1. the reaction cyclo[CH2CH2CH2CH2CH2]* → cyclo[CH2CH2CH2CH2CH]* + H* on Al/Cu-terminated η2-CuAl(001) (axes b < c < a): RPBE//rev-vdW-DF2 (remark: the reactant is unbound in this method, so this means little) activation barrier from the adsorbed reactant 1.45 eV
2. the reaction CHCCCHCCO* → CHCCCHC* + CO* on Ir(100): rev-vdW-DF2 (remark: this method missed its lab check) activation barrier from the adsorbed reactant 0.59 eV
3. Ni(iPr-amd)2* → Ni(CH₃CH(CH₃)NC(CH₃)NC(CH₃)CH₃)(iPr-amd)* + H* on Al/Ni-terminated NiAl(110) in the presence of 1.8 preadsorbed CH₃CH(CH₂)CH₃ per nm², 1.64 nm² cell, iPr-amd: N,N'-diisopropylacetamidinate: RPBE//rev-vdW-DF2 (remark: the reactant is unbound in this method, so this means little) activation barrier from the adsorbed reactant 1.04 eV
4. reaction SiH3CH3* → CH3* + SiH3* on Si-terminated PtSi(011) (axes b < a < c) precovered with 17.7 Pt per nm², lateral cell area: 1.58 nm²: RPBE//rev-vdW-DF2 (remark: an adsorbed state may be short-lived; it may split as it lands; only an estimate, as no saddle converged; the reactant is unbound in this method, so this means little) activation barrier from the adsorbed reactant 0.94 eV
5. breakdown of CHCC already adsorbed on Hf/N-terminated HfN(100) into CHC* and adsorbed C: rev-vdW-DF2 (remark: this method missed its lab check; the barrier may be too low, as DFT didn't follow the whole path; a much lower path may exist) activation barrier from the adsorbed reactant 2.00 eV
6. the reaction CH3NH* → CH3N* + H* on Al-terminated Ni2Al3(10-11): rev-vdW-DF2 (remark: this method missed its lab check) activation barrier from the adsorbed reactant 1.51 eV
7. the reaction CH3CH(CH3)OH* → CH3CH(CH3)O* + H* on Ru(0001) precovered with 3.1 Me-amd per nm², 1.59 nm² cell, Me-amd: N,N'-dimethylacetamidinate: RPBE//rev-vdW-DF2 (remark: the reactant is unbound in this method, so this means little) activation barrier from the adsorbed reactant 2.14 eV
8. the reaction Al(C2H5)2F* → Al(C2H5)2* + F* on Al-terminated D023-ZrAl3(110): rev-vdW-DF2 (remark: this method missed its lab check; a reactant or product has no intact minimum) activation barrier from the adsorbed reactant 0.41 eV, energy of the transition state relative to the gas-phase reactant -1.28 eV